DFT results

According to PET-OMAD-S (machine-learned potential), Pb substituting for Al (site 2 of 3) in Ti4TaAl5 (space group P4/mmm) (1 in 20) has an energy of substitution of 1.74 eV.
According to vdW-DF-cx, a phosphorus substitutional on selenium (P(Se)) (5-fold site) in CaY₂Se₄ (space group P2/m, no. 10) (1 in 16) (remark: doubtful: it includes the strain energy of another functional's geometry) has an energy of substitution of 2.64 eV.
According to r2SCAN+D3(BJ)-ATM+SOC, a scandium substitutional on lanthanum (Sc(La)) (3-fold site) in LaB₂C (space group R3̄m, no. 166) (1 in 6) (remark: doubtful: it includes the strain energy of another functional's geometry) has an energy of substitution of 0.21 eV.
According to DFT-PBEsol, a platinum substitutional on iridium (Pt(Ir)) in Ir₂NiGa (space group Fm3̄m, no. 225) (1 in 16) has an energy of substitution of -0.41 eV.